{"formula": "H/Si(110)", "case": "reaction GeCl4(g) + H* → GeCl3* + HCl(g) (exchange with a surface group; the two bonds swap partners) at a surface Si atom, 1.25 nm² cell", "xc": "r2SCAN+rVV10", "product bond length r(Ge–Si) for the newly formed bond [Å]": 2.43}